compound  space group  case  method  remark  result
Rh3In4  R-3m  (0001) surface, 7.2 Å film  r²SCAN+SOC  -  density of states within about 0.2 eV of the Fermi energy 0.555 states/eV per atom
ThSi2-type YSi2  I41/amd  (110) surface, 8.3 Å film  rev-vdW-DF2  -  density of states within about 0.2 eV of the Fermi energy 0.432 states/eV per atom
Pd5Al6  C2/m  (010) facet, thickness t = 12.6 Å  r²SCAN  -  density of states within about 0.2 eV of the Fermi energy 0.322 states/eV per atom
Nb4VRu  P4/mmm  -  HSE  -  density of states within about 0.2 eV of the Fermi energy 0.730 states/eV per atom
BaPt4Si4  I4/m  (100) facet, thickness t = 12.7 Å  r²SCAN+SOC  doubtful  density of states within about 0.2 eV of the Fermi energy 0.328 states/eV per atom
AgSn2Sb  R-3m  -  DFT-LDA  -  density of states within about 0.2 eV of the Fermi energy 0.425 states/eV per atom; average electron speed at the Fermi level 9.572 10⁵ m/s
MoRu2Co  P-6m2  (11-20) facet, thickness t = 6.7 Å  GGA-PBEsol  -  density of states within about 0.2 eV of the Fermi energy 1.145 states/eV per atom; spin polarization near EF -22.36 %; largest local magnetic moment (spin contribution) 1.716 μ_B
Sr2Pd2Zn3  C2/m  (110) facet, thickness t = 11.4 Å  HSEsol  -  density of states within about 0.2 eV of the Fermi energy 0.396 states/eV per atom